We ran r2SCAN+rVV10 on an α-PbO2-type TiO2 supercell of 16 formula units with 1 Ti replaced by Er and another 1 by Ta (minimum-energy configuration among those examined, symmetry P1, at zero applied stress) (remark: not checked against measurements; the α-PbO2-type cell's phonons weren't tested) and found that its average Ti bond length is 1.940 Å, its effective coordination number (ECoN) of Ti is 5.5, its average Ta bond length is 1.979 Å, its effective coordination number (ECoN) of Ta is 5.7, its average Er bond length is 2.177 Å and its effective coordination number (ECoN) of Er is 5.8.
We ran transition-state theory with Eckart tunneling on ωB97M-V//ωB97X-D3(BJ) on the gas-phase reaction of the precursor Ir(hfac)(CO)2 with the co-reactant Si2H6, giving Ir(SiH3)2(hfac)(CO)2 by oxidative addition (hfac: hexafluoroacetylacetonate) (remark: this method missed its lab check on rates; may be far slower at low pressure) and found that its log10(k_∞/cm³ molecule⁻¹ s⁻¹) at 100 °C is -25.3, its log10(k_∞/cm³ molecule⁻¹ s⁻¹) at 200 °C is -23.1, its log10(k_∞/cm³ molecule⁻¹ s⁻¹) at 300 °C is -21.7 and its log10(k_∞/cm³ molecule⁻¹ s⁻¹) at 400 °C is -20.6.
When Re on Mg's site in MgO [Fm-3m] (net spin 2 μB at charge +1 and 1 μB at charge 0) is calculated with DD-r2SCAN (remark: the carrier changes its orbital on the way; such barriers missed their lab check, and real ones can be far lower), the Marcus barrier for electron capture in charge state +1 is 0.48 eV.
We ran r2SCAN molecular dynamics on the recoil ejection of F from the surface of rearranged form of fluorinated β-Ga2O3(010), with terminal F and bridging F (T = 0 K, cell area A = 1.37 nm², outward recoil ⊥ surface, F bound to 2 substrate Ga atoms, height −0.31 Å relative to the topmost atom) (remark: not checked against measurements) and found that its recoil energy at the ejection threshold is 6.60 eV and its recoil threshold in units of the frozen-atom removal energy is 1.04.
We ran r2SCAN on NiGe (nickel germanide) [Pnma] (MnP structure with b < a < c, under uniaxial tensile stress in the [001] direction) and found that its [100] lateral strain at a longitudinal tensile strain of 8.1% is -2.5 %, its [100] lateral strain at a longitudinal tensile strain of 8.5% is -2.6 %, its [100] lateral strain at a longitudinal tensile strain of 8.8% is -2.9 %, its [100] lateral strain at a longitudinal tensile strain of 9.1% is -3.4 %, its [100] lateral strain at a longitudinal tensile strain of 9.4% is -8.1 % and its [100] lateral strain at a longitudinal tensile strain of 10% is -8.2 %.
We ran RPBE on rescaled r2SCAN geometries on the V_Mo–Ar complex in Mo3Al [Pm-3n] (Ar in a Mo vacancy surrounded by 6 Mo and 4 Al, vacancy creation included, Ar supplied as gas, removed Mo to pure Mo) (remark: not checked against measurements) and found that its energy of solution ΔE_sol (ZPE not included) is 9.32 eV and its dissolution energy with r2SCAN zero-point correction is 9.35 eV.
We ran HSE06 on the sulfur–vacancy complex (S_As–V_Ga) in ZB gallium(III) arsenide (most stable geometry for each charge state) (remark: the spin is unsure) and found that its acceptor level (0/-) above E_v is 0.27 eV, its pressure coefficient of the (0/-1) transition level relative to the valence band maximum is -7 meV/GPa and its shift per unit pressure of the (0/-1) trap depth measured from the conduction band edge, E_C − E_T is 124 meV/GPa.
When a silver substitutional on silicon in β-silicon carbide (3C polytype, charge 0, spin 3/2, about Td symmetry, nucleus: C with 4 Si at 1.88 to 1.89 Å, 4.78 Å from the atom with the most spin, mean of 12 alike) is calculated with HSE06, the ¹³C hyperfine A-tensor eigenvalue closest to zero is 3.50 MHz, the ¹³C hyperfine principal value A_2 (intermediate in magnitude) is 3.52 MHz, the ¹³C hyperfine principal value A_zz (largest in magnitude) is 7.72 MHz and the core polarisation term of the ¹³C isotropic HFCC is -1.39 MHz.